According to r²SCAN, interstitial Rh in CoSi2 (space group Fm-3m) has a relaxation volume (192-site supercell) of 9.1 Å³, a distance from the defect atom to the nearest Si atom of 2.46 Å and a Bader charge of the Rh defect atom of -0.81 e.
At the LAK on r2SCAN geometries level, an O atom (bonded to 1 In and 3 Zn; 3.40 Å from the defect) at an O vacancy holding one H (charge +1; as H on metal; the missing O was bonded to 3 In and 1 Zn; nearest metals Zn at 2.0 Å, In at 2.1 Å, In at 2.2 Å, In at 2.7 Å and Zn at 2.8 Å) in a-InZnO (In:Zn = 1:3) (remark: such values missed their lab check; a learned potential made the glass; the sign means little, as η is near 1) shows a quadrupole coupling C_Q of ¹⁷O of 2.00 MHz.
At the a mean-field microkinetic model on RPBE//rev-vdW-DF2 (worse than guessing on published processes) level, thermal ALD, film: MoSi₂, starting surface: tetragonal MoSi₂(112), Si-terminated, pulse sequence: MoBr₄, SiH₃CH₃ (doses: 10 Pa for 2 s then 100 Pa for 10 s, with 5 s purges) (remark: this model missed its lab check; growth from the precursor alone may be false; some by-products' volatility is assumed; saturation is unsure, as dense layers rebuild the surface; no growth of MoSi2; that may be false, as this functional puts deposition too far uphill) shows a net Mo growth per cycle (300 °C) of 0.00 atoms/nm², a net Si growth per cycle (300 °C) of 0.00 atoms/nm², a net Mo growth per cycle (400 °C) of -0.016 atoms/nm² and a net Si growth per cycle (400 °C) of -0.032 atoms/nm².
At the ωB97X-D3(BJ) level, gaseous TiCp2 (name: bis(cyclopentadienyl)titanium) shows a shortest Ti-C distance (center to ligand) of 2.330 Å, a longest Ti-C distance (center to ligand) of 2.391 Å and a Cp-Ti-Cp angle of 180 degrees.
According to RPBE, F in an interstitial site at an edge ⟨a⟩ dislocation on the basal plane of Co (space group P6₃/mmc) (1/3⟨11-20⟩(0001) slip system, line direction ξ = ⟨1-100⟩, 1 defect per 8.7 Å of line length) has a distance from F to its nearest atom (at the core) of 1.97 Å, a Löwdin charge of F (at the core) of -0.57 e, a Hirshfeld moment of F (at the core) of 0.09 μB, a distance of its best site from the core's centre of 2.6 Å and an excess Voronoi volume of its best site in the clean core of 2.9 %.
According to RPBE//rev-vdW-DF2, NH₂* -> NH* + H* on PtSi(011) with Si termination, in the b < a < c setting (remark: not checked against measurements; the surface itself rearranges) has a reaction energy (each species adsorbed separately) of 0.81 eV.
According to r2SCAN+rVV10 with HSE06 band edges, a Sc(W) center in tungstenite (WS₂) (space group P6₃/mmc) (at the chemical-potential limit giving the lowest formation energy, Δμ(Sc) = -5.54 eV, Δμ(W) = -2.74 eV (elemental references)) (remark: an unsure finite-size correction; not checked against measurements) has a formation energy with Fermi level at valence band top (charge -3) of 5.40 eV.
According to r2SCAN+rVV10, one copper atom on free-standing monolayer 1H-MoSe₂ with one molybdenum vacancy (at its energetically most favourable site) has a distance from the sheet's mid-plane of 0.00 Å, a Bader charge of Cu of 0.55 e, a Hirshfeld moment of Cu of 0.55 μB, a net spin moment of 5 μB and a shortest Cu-Se distance of 2.52 Å.
At the optB88-vdW//rev-vdW-DF2 level, HiPr-amd adsorbed on Al/Co-terminated CoAl(110) (HiPr-amd: N,N'-diisopropylacetamidine) (remark: the same calculation in rev-vdW-DF2 missed its lab check on binding energies; the program warned about an electronic state) shows a harmonic free energy of adsorption at 10 Pa (200 °C) of -0.02 eV, a harmonic free energy of adsorption at 10 Pa (300 °C) of 0.32 eV and a harmonic free energy of adsorption at 10 Pa (400 °C) of 0.65 eV.
At the rev-vdW-DF2 level, a bilayer of α-In2Se3-type Ga2Se3 (fourfold side up) on α-In2Se3-type Ga2Se3 (fourfold side down) sliding from AbBcA BaCcB to AbBcA CbAaC stacking (site order: bottom to top, uppercase = anion) (remark: not checked against measurements; sensitive to the choice of valence shells) shows an interlayer binding energy of 17.54 meV/Å² and a peak interlayer shear stress of 333 MPa.
At the harmonic transition-state theory on r2SCAN+rVV10//rev-vdW-DF2 level, loss of the CH₂C(CH)CH₂ ligand from adsorbed Ru(CH₂C(CH)CH₂)(CO)₃, giving Ru(CO)₃* + CH₂C(CH)CH₂*, on Ru(101̄5) (remark: the same calculation in rev-vdW-DF2 missed its lab check on barriers; the barrier may be too low, as DFT didn't follow the whole path) shows a log10 of the forward rate constant in s⁻¹ (200 °C) of 9.4, a log10 of the forward rate constant in s⁻¹ (300 °C) of 10.0, a log10 of the forward rate constant in s⁻¹ (400 °C) of 10.4 and a log10 of the backward rate constant in s⁻¹ (300 °C, per site at unit coverages) of 3.7.
At the r2SCAN+rVV10//rev-vdW-DF2 level, gaseous CdCl2 in the saturated vapor over solid CdCl2 (layered structure, space group R-3m, 1 formula unit per primitive cell) (remark: the same calculation in rev-vdW-DF2 missed its lab check on differences between like compounds; melting and decomposition are ignored) shows a mole fraction (at the temperature where the vapor pressure is 1 Torr) of 1.
At the r2SCAN-D4//ωB97X-D3(BJ) level, gaseous YF (name: yttrium monofluoride) (remark: not checked against measurements) shows a vertical ionization energy of 6.22 eV and a vertical electron affinity of 0.68 eV.
At the r2SCAN on r2SCAN+rVV10 geometries level, the reaction Si-H + HF → Si-F + H2 of one molecule with one Si-H bond in hydrogenated amorphous silicon carbide (a-SiC:H, 42 at.% H, Si₄₀C₄₄H₆₀ cell) (one bond (r = 1.49 Å) selected for low ETS, attacked Si with r(Si–H) = 1.49 Å and r(Si–C) = 1.85/1.93/1.97 Å, leaving H CN = 1 (Si)) (remark: not checked against measurements; the glass is a bond-switching model) shows an energy of the molecule beside the bond before it reacts (relative to the free gas and the empty glass) of -0.21 eV.
According to rev-vdW-DF2, the reaction MoCl4* + B* → MoCl3* + BCl* on Mo(110) precovered with 23.2 B per nm² (1.12 nm² cell) (remark: this method missed its lab check on clean surfaces' barriers; an adsorbed state may be short-lived; the barrier may be too high, as the path starts above the reactants' lowest state) has an activation barrier from the separately adsorbed reactants of 0.97 eV.
At the B2GP-PLYP-D3(BJ)//ωB97X-D3(BJ) level, the electron-impact fragmentation of ReO₂(OH) gas into the cation ReO(OH)⁺ and the atomic anion O⁻ (remark: not checked against measurements) shows a thermochemical threshold energy at 0 K of 14.20 eV.
According to r2SCAN (VASP), Sn on Ag's site at the intrinsic stacking fault on (111) in Ag (space group Fm-3m) (remark: not checked against measurements) has a segregation energy (on the site nearest the fault plane, negative if bound) of -0.037 eV.
At the r²SCAN level, MgO (space group Fm-3m) (in tension along [110], other stresses relaxed) (remark: past the first instability in r2SCAN) shows a strain energy (at 32.5% tensile strain) of 482.1 meV/atom.
According to r²SCAN, the jump of one host Zr atom into a neighboring Zr vacancy in ZrAl (space group Cmcm) (4.27 Å jump with fractional vector 0, 0, 1) (remark: not checked against measurements; may depend on the cell's size) has an energy barrier of 4.27 eV.
At the ωB97X-D3(BJ) level, gaseous MnCp2⁻ (singlet, anion of: bis(cyclopentadienyl)manganese) shows a Mn-C distance (center to ligand) of 2.070 Å and a Cp-Mn-Cp angle of 180 degrees.
According to scalar-relativistic MP2, an isolated pair of neutral Mg and Ba atoms (lowest electronic state found, relative to the separate atoms) (remark: not checked against measurements) has an interaction energy (0.2 Å apart) of 11541.9 eV, an interaction energy (0.25 Å apart) of 7130.0 eV, an interaction energy (0.3 Å apart) of 4750.5 eV, an interaction energy (0.35 Å apart) of 3282.1 eV, an interaction energy (0.4 Å apart) of 2311.9 eV and an interaction energy (0.5 Å apart) of 1247.9 eV.
According to r²SCAN, the Fᵢ-Hᵢ complex in low quartz (SiO₂) (charge 0, C1 symmetry, local vibrational mode: the highest of 3, mainly a stretch of O-H) has a share of the mode's kinetic energy (on the defect's H) of 0.94, a share of the mode's kinetic energy (on an O 0.97 Å from the defect's H) of 0.06 and an angle of the motion from the c axis (for the defect's H) of 79 degrees.
According to ωB97M-V//ωB97X-D3(BJ), the gas-phase dissociation guan⁻ → CH3CHNC(N(CH3)2)NCH(CH3)2⁻ + CH3 (parent molecule: the neutral radical of the N,N'-diisopropyl-2-dimethylamidoguanidinato ligand) (remark: not checked against measurements) has a dissociation energy at 0 K of 3.04 eV.
At the HSE06 level, substitutional N at the O site in amorphous In₂O₃ (mean over 6 sites with 4 In around the replaced O) (remark: a learned potential made the glass; not checked against measurements, and a related check on crystals missed; the sites that gave a value needn't be typical) shows a reaction energy of filling the O vacancy (negative if favourable) (from ½N2, charge 0 when empty and -1 when filled, Fermi level at the conduction band minimum) of 0.96 eV and a reaction energy of filling the O vacancy (negative if favourable) (from ½N2, charge +2 when empty and -1 when filled, Fermi level at the conduction band minimum) of 2.07 eV.
According to r2SCAN+rVV10, a free-standing ZrO₂ slab (parent phase: non-polar orthorhombic Pbcn, orientation: (110), cation layers: 2) (5.0 x 5.6 x 5.2 Å reference cell for hkl, uncovered surfaces, symmetry kept fixed) (remark: not checked against measurements; the Pbcn crystal isn't quite a minimum; keeps its phase only while its symmetry is held) has a mean bond length in cation layer 1 (counted from the surface, mean of both faces) of 2.064 Å.
According to rev-vdW-DF2, the AlH₂F/Rh(111) adsorption system (remark: this method missed its lab check; a bond is so stretched that an adsorbate may be little more than its pieces) has an adsorption energy (negative if bound) of -3.57 eV and a formation energy (against Al(s), HF(g) and H2(g)) of -4.01 eV.
According to optB88-vdW//rev-vdW-DF2, the VSi₂(101̄2) surface (space group P6₂22) (outer planes as cut: Si/Si2/Si/Si at depths of 0.0/0.4/0.9/1.2 Å) (remark: not checked against measurements) has a work function of 5.12 eV. In the lab, VSi2 (P6222) shows a work function of 3.2 eV (298 K).
At the HSE06 level, a Va(N) center in sinoite (Si₂N₂O) (charge -2, spin 1/2, about C1 symmetry, nucleus: Si with 1 O at 1.63 Å and 3 N at 1.72 to 1.74 Å, 5.13 Å from the atom with the most spin) (remark: the isotropic part lacks core polarization) shows a principal ²⁹Si hyperfine value (smallest in size) of -40.3 MHz, a principal ²⁹Si hyperfine value (middle in size) of -40.3 MHz and a principal ²⁹Si hyperfine value (largest in size) of -45.5 MHz.
At the scalar-relativistic r2SCAN level, a neutral N atom interacting with a neutral Br atom in vacuum (lowest-energy state found, separate α and β spatial orbitals) shows an expectation value of S² (0.4 Å apart) of 6.00, an expectation value of S² (0.45 Å apart) of 2.00, an expectation value of S² (0.5 Å apart) of 0.00, an expectation value of S² (0.6 Å apart) of 2.00, an expectation value of S² (0.7 Å apart) of 2.01 and an expectation value of S² (0.8 Å apart) of 2.01.
According to RPBE//rev-vdW-DF2, SiH₃Cl_ads → SiH₂Cl_ads + H_ads on silicon-terminated tetragonal WSi₂(112) (remark: the saddle is mainly another motion than the bond's breaking; the reactant is unbound in this method, so this means little) has an activation barrier from the adsorbed reactant of 0.31 eV.
At the HSE06 level, a Ga(Ta) center in ferroelectric TaLiO₃ (space group R3c) shows a distance from the Ga atom to its nearest neighbour, O (charge +3) of 1.79 Å, a displacement of the Ga atom from the lattice site (charge +3) of 1.50 Å, a distance from the Ga atom to its nearest neighbour, O (charge -2) of 1.94 Å and a displacement of the Ga atom from the lattice site (charge -2) of 0.01 Å.
According to ωB97M-V//ωB97X-D3(BJ), gaseous MoCl (name: molybdenum monochloride) has a change in the cation's energy on relaxing from the neutral's geometry of -0.05 eV.